Simulation summary

Mg2RhAu3 [Pm]; r2SCAN; average interband ε₂ between 800 and 2500 nm 32
Sr4SnBi [P4/mmm]; r2SCAN; average interband ε₂ between 800 and 2500 nm 0.85
Ti4AuGeC2 [P-6m2]; r2SCAN; average interband ε₂ between 800 and 2500 nm 42
NbW [Cmmm]; r2SCAN; average interband ε₂ between 800 and 2500 nm 28
Rh4Ir3Cu [C2/m]; r2SCAN; average interband ε₂ between 800 and 2500 nm 139
Zr6O [P-31c]; r2SCAN; average interband ε₂ between 800 and 2500 nm 42
LaRhPdSb2 [P4/nmm]; r2SCAN; average interband ε₂ between 800 and 2500 nm 23
Zr3Cu4Ge4 [Immm]; r2SCAN; average interband ε₂ between 800 and 2500 nm 24